Task: estimate the r2SCAN+rVV10 result for La5S6 [C2/m, No. 12].
Answer: stiffness coefficient c11 112 GPa, stiffness coefficient c12 36.9 GPa, stiffness coefficient c13 51.9 GPa, stiffness coefficient c22 112 GPa, stiffness coefficient c23 52.4 GPa and stiffness coefficient c33 95.0 GPa

Q: What does r2SCAN give for Cu12GaSi3 [P4/mmm, No. 123]?
A: The stiffness coefficient c11 is 215 GPa, the stiffness coefficient c12 is 133 GPa, the stiffness coefficient c13 is 133 GPa, the stiffness coefficient c33 is 214 GPa, the stiffness coefficient c44 is 86.2 GPa and the stiffness coefficient c66 is 86.4 GPa.

Task: estimate the r2SCAN result for CeCoC2 [Cc].
Answer: stiffness coefficient c44 67.4 GPa, stiffness coefficient c55 68.5 GPa, stiffness coefficient c66 90.3 GPa, stiffness coefficient c15 8.9 GPa, stiffness coefficient c25 0.5 GPa and stiffness coefficient c35 9.5 GPa

Task: estimate the r2SCAN result for HfTiIn2 [P4/mmm, No. 123].
Answer: stiffness coefficient c11 184 GPa, stiffness coefficient c12 44.1 GPa, stiffness coefficient c13 71.4 GPa, stiffness coefficient c33 146 GPa, stiffness coefficient c44 80.4 GPa and stiffness coefficient c66 37.6 GPa

Q: What does r2SCAN give for Ca2ScPd2 [P4/mbm, No. 127]?
A: The stiffness coefficient c11 is 92.1 GPa, the stiffness coefficient c12 is 54.5 GPa, the stiffness coefficient c13 is 47.4 GPa, the stiffness coefficient c33 is 77.3 GPa, the stiffness coefficient c44 is 32.2 GPa and the stiffness coefficient c66 is 25.9 GPa.

Task: estimate the r2SCAN+rVV10 result for C12H34Gd2N2O26P4 [P-1, No. 2].
Answer: stiffness coefficient c11 50.3 GPa, stiffness coefficient c12 22.0 GPa, stiffness coefficient c13 25.7 GPa, stiffness coefficient c22 63.1 GPa, stiffness coefficient c23 18.3 GPa and stiffness coefficient c33 47.9 GPa

Q: What does r2SCAN give for SrIr2In5 [Immm, No. 71]?
A: The stiffness coefficient c11 is 81.5 GPa, the stiffness coefficient c12 is 63.4 GPa, the stiffness coefficient c13 is 46.9 GPa, the stiffness coefficient c22 is 125 GPa, the stiffness coefficient c23 is 68.7 GPa and the stiffness coefficient c33 is 101 GPa.

Task: estimate the r2SCAN result for KAg3Se2 [C2/m].
Answer: stiffness coefficient c11 63.9 GPa, stiffness coefficient c12 23.0 GPa, stiffness coefficient c13 21.6 GPa, stiffness coefficient c22 64.6 GPa, stiffness coefficient c23 23.9 GPa and stiffness coefficient c33 41.4 GPa